Calculated properties

Cs3H2F (No. 71) | DFT (LDA) (remark: doubtful: it includes the strain energy of another functional's geometry) | relative total energy (Cmcm phase taken as zero) -0.34 meV/atom
CaZn (Pm-3m) | SevenNet-l3i5 (machine-learned potential) | relative total energy (Cmcm phase taken as zero) 14.31 meV/atom